Calculated properties

## ordered In0.5Al0.25Ga0.25Se (C2, #5)
DFT (PBEsol) results
remark: doubtful: the cell and its end members may not have kept one structure
mixing enthalpy with respect to C2/c InGaSe2 and C2/c InAlSe2: 1.574 meV atom⁻¹